DFT results

When Si: silicon with 1 Cu and 2 H added, and 1 Si removed, in charge state −1, structure eef94e is calculated with r2SCAN, the energy relative to the initial configuration is -2.16 eV.